With GGA-PBE, we obtain for Cs5RbBr6 (P2/m) a K0 of 13 GPa. Calculations on Pb2TeS (R-3m) with GGA-PBE yield a K0 of 45 GPa.